At the Boltzmann equation in r²SCAN, with Ge's mass set to 28.1 level, orthorhombic Cu2ZnGeS4 (temperature: 300, mass of: Ge, mass: 28.1) shows an average lattice thermal conductivity at 300 K (BTE, r2SCAN) with the atomic mass of one element changed of 8.05 W/m-K, a largest principal value of the r2SCAN BTE lattice thermal conductivity tensor at 300 K with the mass of one element artificially altered of 8.88 W/m-K, a lattice thermal conductivity along the least conductive direction at 300 K (BTE, r2SCAN, one element's atomic mass modified) of 7.14 W/m-K, a r2SCAN-BTE phonon thermal conductivity anisotropy factor (highest/lowest direction) at 300 K after changing the atomic mass of one element of 1.24, a r2SCAN BTE isotope-pure κph at T = 300 K, averaged over directions, with one element assigned a different mass of 8.14 W/m-K and an average frequency-normalised phonon broadening at 300 K from Boltzmann transport in r2SCAN with a modified mass for one element of 2.60 %. At the Eliashberg theory (on r²SCAN's linear response, with PBEsol's spin-orbit correction) level, Y3SbSe2 in P-3m1, trigonal (spin-orbit: if heavy) shows a ξ0 (clean limit, r2SCAN + any SOC correction) of 462 nm and a product λ⟨ω²⟩ of EPC constant and mean square phonon frequency in r2SCAN, with any SOC correction of 105 meV². At the Meep, on r²SCAN+rVV10 with the gap of HSE06 level, Y3Au3Sb4 in I-43d, cubic (gap: HSE06) shows a mask-induced best-focus difference between two pitches of 9.8 nm and an image contrast of the mask's dense lines of 94.4 %. According to r²SCAN, CoOsS4 in P21/c, monoclinic has a magnetic moment per atom of 0.17 μB per atom.